Compound; Symmetry; System; Theory; Vacuum work function [eV]
(112) Y3Ni2B2N3 surface; I4/mmm, #139; spin-unpolarized; r²SCAN; 2.86
(010) Li3GaGe2 surface; Cmcm, #63; -; r2SCAN+rVV10; 2.96
Ca3YO4; I4/mmm; (100) surface; r²SCAN; 3.14
(100) L21 AgAuZn2 surface; -; -; r²SCAN; 4.25